First-principles data

At the LDA level, the (11-20) InBP2 surface (space group R3m, no. 160) (3.6 Å film) shows a mean nearest-neighbour distance of 2.020 Å, a height difference between the highest and lowest nuclei in the film of 2.663 Å and a separation of the closest pair of atoms of 1.849 Å.

According to PBE+D3(BJ), a two-dimensional structure of 1T-HfSe2 (space group P-3m1, no. 164) (4 layers) has a mean nearest-neighbour distance of 2.668 Å, a vertical distance between the top and bottom atoms of 21.41 Å and a mean spacing of neighbouring layers of 6.080 Å.

According to PBE, the (010) HfPtSi2 surface (space group Pmc21, no. 26) (20.4 Å film) has a mean nearest-neighbour distance of 2.556 Å, a height difference between the highest and lowest nuclei in the film of 19.52 Å and a separation of the closest pair of atoms of 2.467 Å.

According to LDA, the (100) PdPt surface (space group P4/nmm, no. 129) (6.9 Å film) has a mean nearest-neighbour distance of 2.628 Å, a height difference between the highest and lowest nuclei in the film of 5.392 Å and a separation of the closest pair of atoms of 2.579 Å.